Calculated properties

BCl3 adsorbed on fluorinated monoclinic HfO2(-111), with 18.3 F per nm², coverage 0.76 per nm², intact / r2SCAN+rVV10 (remark: the surface is metastable, as it has a lower form) / E_def(surface) 0.03 eV / adsorbate deformation energy 0.01 eV / interaction energy between the deformed adsorbate and the deformed surface -0.48 eV / non-local van der Waals contribution to the adsorption energy -0.31 eV / ΔZPE of adsorption 0.01 eV / largest harmonic wavenumber of the adsorbed species 972 cm^-1